DFT results

According to GGA-PBEsol, Co at the Σ5 (310)[001] symmetric tilt grain boundary in fcc Cu (one solute atom per 0.81 nm²) (remark: the same calculation in r2SCAN missed its lab check) has a minimum segregation energy over all sites, relative to a substitutional site in bulk Cu (negative if bound) of 0.17 eV.
According to rev-vdW-DF2, Bi at the coincidence interface between Cu(111) and bilayer graphene (one solute atom per 0.66 nm², matched at 12:13 surface cells, rotated by 16.1°, graphene strained by -1.5% and -1.5%) (remark: not checked against measurements; an idealized interface, with no sites tried inside the graphene) has a minimum segregation energy over all sites, relative to a substitutional site in bulk Cu (negative if bound) of -1.93 eV.
According to r²SCAN, Al at the Cu(111)/TaN(0001) coincidence interface with N-terminated WC-type TaN (one solute atom per 0.66 nm², matched at 4:3 surface cells, rotated by 30°, TaN strained by -0.6% and -0.6%) (remark: not checked against measurements; an idealized interface, with no sites tried inside the TaN) has a minimum segregation energy over all sites, relative to a substitutional site in bulk Cu (negative if bound) of -0.68 eV.
At the r²SCAN level, ruthenium at the coincidence-lattice interface of copper (111) with the aluminum-terminated (0001) face of α-phase Al₂O₃ (substituting for Cu 1.4 Å from the interface plane, one solute atom per 0.72 nm², matched at 13:4 surface cells, rotated by 13.9°, Al2O3 strained by -4.2% and -4.2%) (remark: not checked against measurements; an idealized interface, with no sites tried inside the Al2O3; the cell's two interfaces act on each other across the thin layer) shows a segregation energy ΔE_seg from a bulk Cu substitutional site (negative if bound) of -0.08 eV.
At the r²SCAN level, In at the coincidence interface of Cu(111) with β-Si3N4(0001) (most stable interstitial site, one solute atom per 0.50 nm², matched at 9:1 surface cells, rotated by 0°, Si3N4 strained by -0.3% and -0.3%) (remark: not checked against measurements; an idealized interface, with no sites tried inside the Si3N4) shows a segregation energy ΔE_seg from a bulk Cu substitutional site (negative if bound) of 1.43 eV.
According to GGA-PBEsol, titanium at the coincidence-lattice interface between Cu(111) and the C-terminated (-1-1-1) face of cubic 3C-SiC (one solute atom per 0.72 nm², matched at 13:9 surface cells, rotated by 13.9°, SiC strained by -1.4% and -1.4%) (remark: not checked against measurements; an idealized interface, with no sites tried inside the SiC) has a minimum segregation energy over all sites, relative to a substitutional site in bulk Cu (negative if bound) of -1.96 eV.
According to r²SCAN, phosphorus at the coincidence-lattice interface of copper (111) with the nitrogen-terminated (111) face of TiN (substituting on the most open Cu site, one solute atom per 0.66 nm², matched at 4:3 surface cells, rotated by 30°, TiN strained by -2.4% and -2.4%) (remark: not checked against measurements; an idealized interface, with no sites tried inside the TiN) has a segregation energy ΔE_seg from a bulk Cu substitutional site (negative if bound) of 0.21 eV.
At the RPBE+D4 level, atomic aluminum at the coherent boundary between (111)-oriented Cu and two-layer h-BN (one solute atom per 0.66 nm², matched at 1:1 surface cells, rotated by 0°, BN strained by 0.7% and 0.7%) (remark: not checked against measurements; an idealized interface, with no sites tried inside the BN) shows a minimum segregation energy over all sites, relative to a substitutional site in bulk Cu (negative if bound) of -0.07 eV.
At the r²SCAN level, Ti at the coincidence interface of Cu(111) with bcc Ta(110) (substituting on the most open Cu site, one solute atom per 0.78 nm², matched at 14:10 surface cells, rotated by 10.2°, Ta strained by 3.1% and -2.7%) (remark: not checked against measurements; an idealized interface, with no sites tried inside the Ta) shows a segregation energy ΔE_seg from a bulk Cu substitutional site (negative if bound) of -0.31 eV.
At the RPBE level, Pd at the Cu(111)/Ru(0001) coincidence interface (one solute atom per 0.72 nm², matched at 13:12 surface cells, rotated by 16.1°, Ru strained by -2.7% and -2.7%) (remark: not checked against measurements; an idealized interface, with no sites tried inside the Ru) shows a minimum segregation energy over all sites, relative to a substitutional site in bulk Cu (negative if bound) of -0.02 eV.
At the RPBE level, S at the coincidence interface of Cu(111) with N-terminated wurtzite AlN(000-1) (one solute atom per 0.72 nm², matched at 13:9 surface cells, rotated by 13.9°, AlN strained by -2.2% and -2.2%) (remark: not checked against measurements; an idealized interface, with no sites tried inside the AlN) shows a minimum segregation energy over all sites, relative to a substitutional site in bulk Cu (negative if bound) of -1.10 eV.
According to r²SCAN, Ti at the coincidence interface of Cu(111) with Ti(0001) (one solute atom per 0.66 nm², matched at 4:3 surface cells, rotated by 30°, Ti strained by -0.6% and -0.6%) (remark: not checked against measurements; an idealized interface, with no sites tried inside the Ti) has a minimum segregation energy over all sites, relative to a substitutional site in bulk Cu (negative if bound) of -0.11 eV.